First-principles data

formula, symmetry, theory, result, observed
rock-salt ZrN, Fm-3m, PBEsol, ΔEf -1.97 eV per atom, formation enthalpy = -87 kcal/mol (298 K)
rhombohedral Al4PAs3, "R3m, no. 160", PBEsol, transverse sound velocity vt of the polycrystalline aggregate 3.475 km/s; θD from elastic constants 409.2 K, -